Task: estimate the ωB97X-D3(BJ) result for an intermediate of the gas-phase reaction CoCp2 + Si(OCH3)(OSiH3)3 → Co(CH3O)Cp + Si(OSiH3)3(cyclo[CHCHCHCHCH]) (doublet, with both the old and the new bonds; second reactant: a molecular model of a methoxy group; surface modeled: silica).
Answer: Co-C distance (bond that the reaction breaks) 2.13 Å, Co-C Mayer bond order (bond that the reaction breaks) 1.05, Si-O distance (bond that the reaction breaks) 1.87 Å, Si-O Mayer bond order (bond that the reaction breaks) 0.61, Co-O distance (bond that the reaction forms) 1.89 Å and Co-O Mayer bond order (bond that the reaction forms) 0.52

Task: estimate the harmonic transition-state theory on optB88-vdW//rev-vdW-DF2 result for Mo(C$_6$H$_6$)$_2$* → Mo(C$_6$H$_6$)* + C$_6$H$_6$* on Mo(321) (remark: the same calculation in rev-vdW-DF2 missed its lab check on barriers; close to its periodic image, so may depend on the cell's size; the barrier may be too low, as DFT didn't follow the whole path; DFT didn't follow the whole path; an earlier saddle may be higher).
Answer: log10 of the reaction probability per collision from the gas (300 °C) 0.0